Simulation summary

a-In-Zn-O (cation ratio In:Zn = 5:1), O atom (neighbours In at 2.08 Å (which has 6 O), In at 2.09 Å (5 O), In at 2.12 Å (6 O), In at 2.53 Å (7 O)), quenched sample no. 6, free of defects, convolved with a 1 eV broadening function, energies calibrated on the observed peak of ZnO | r2SCAN with a full core hole (remark: such values missed their lab check; a learned potential made the glass) | onset of the O K-edge absorption (where the cross-section reaches 0.25 Mb) 531.45 eV | centroid of the O K-edge absorption (over 528 to 548 eV) 538.44 eV | peak energy of the O K-edge absorption (1st of 2 peaks) 533.5 eV | peak energy of the O K-edge absorption (2nd of 2 peaks) 538.2 eV